diamond-cubic Ge [Fd-3m], Ga on Ge's site, charge -1, no free-carrier scattering, 1e20 defects/cm³ by HSE06 (partly with r²SCAN force constants) + T-matrix and Boltzmann transport (remark: the same calculation in r2SCAN missed its lab check on dopants that give free carriers) -> mean phonon scattering rate at 0.5 THz due solely to defect-induced IFC changes 0.0031 ns⁻¹, mean phonon scattering rate at 1 THz due solely to defect-induced IFC changes 0.053 ns⁻¹, mean phonon scattering rate at 1.5 THz due solely to defect-induced IFC changes 0.37 ns⁻¹, mean phonon scattering rate at 2 THz due solely to defect-induced IFC changes 5.6 ns⁻¹, mean phonon scattering rate at 3 THz due solely to defect-induced IFC changes 9.2 ns⁻¹, mean phonon scattering rate at 4 THz due solely to defect-induced IFC changes 3.6 ns⁻¹